Al$_3$CoY$_{10}$ (P6$_3$/mmc) by r²SCAN+rVV10 => energy of formation -0.2 eV per atom
Zr8TaV15O56 (R3) by DFT (r2SCAN) => energy of formation -2.9 eV per atom
Sr$_9$Ge$_5$ (P6$_3$/m) by DFT (r2SCAN) => energy of formation -0.6 eV per atom
In$_2$BaTe$_4$ (Cccm) by r²SCAN+rVV10 => energy of formation -1.0 eV per atom
VGa15Bi8P8 (C2) by r²SCAN+rVV10 => energy of formation -0.2 eV per atom
SnZrHf$_2$N (Cmcm) by DFT (r2SCAN) => energy of formation -1.0 eV per atom
Hg$_2$Ti$_4$N (Fd$\bar{3}$m) by r²SCAN+rVV10 => energy of formation -0.6 eV per atom
CrHg$_7$Ag$_8$Sb$_8$Se$_{16}$ (P1) by r²SCAN+rVV10 => energy of formation -0.1 eV per atom
sodium iron phosphate (Pnma) by r²SCAN+rVV10 => energy of formation -2.2 eV per atom
ZrLaSbO$_6$ (P312) by DFT (r2SCAN) => energy of formation -2.9 eV per atom
Ga$_4$CdAs$_4$S (R3m) by DFT (r2SCAN) => energy of formation -0.5 eV per atom
Na2Ca2(CO3)3 (Amm2) by r²SCAN+rVV10 => energy of formation -2.3 eV per atom
AlPt$_8$ (I4/mmm) by DFT (r2SCAN) => energy of formation -0.3 eV per atom
ZrHf$_3$BN$_3$ (Pm$\bar{3}$m) by DFT (r2SCAN) => energy of formation -1.7 eV per atom
Tb4SnSe3 (I4/mmm) by r²SCAN+rVV10 => energy of formation -1.8 eV per atom
InMg$_3$La$_4$ (R$\bar{3}$m) by r²SCAN+rVV10 => energy of formation -0.3 eV per atom
tetragonal barium magnesium disilicate by r²SCAN+rVV10 => energy of formation -3.3 eV per atom
GaBi$_7$Ag$_8$K$_8$Cl$_{40}$ (P$\bar{1}$), treated as non-magnetic by HSEsol => energy of formation -1.2 eV per atom
barium hexafluorostannate (R$\bar{3}$) by DFT (r2SCAN) => energy of formation -3.4 eV per atom
Ir$_2$MgBa$_3$O$_9$ (P6$_3$/mmc) by DFT (r2SCAN) => energy of formation -2.2 eV per atom
Cs12PbHg11Sb12Se36 (Cm) by HSEsol => energy of formation -0.6 eV per atom
Zr$_7$RhGe$_8$O$_{32}$ (I$\bar{4}$) by DFT (r2SCAN) => energy of formation -2.5 eV per atom
HfY$_4$N$_5$ (I4/m) by r²SCAN+rVV10 => energy of formation -2.0 eV per atom
ZnRh$_2$Y$_2$ (Immm) by DFT (r2SCAN) => energy of formation -0.8 eV per atom